r2SCAN ΔSCF on r2SCAN+rVV10 geometries gives a surface In atom (bonded to 5 O, and to N of the adsorbate; 0.9 Å below the adsorbate-free surface's top heavy atom; one of 2 alike) beside intact adsorbed Hf(NEtMe)4 on uncovered (111) face of In2O3 in its bixbyite form (adsorbed at a surface density of 0.56 × 10¹⁴ per cm²) (remark: its lab check passed, but had no case like this; its calibration, in a metal, may not carry over) an E_B(In 3d5/2) (adsorbate-free surface E_vac = 0, calibrated to one experimental line) of 449.46 eV.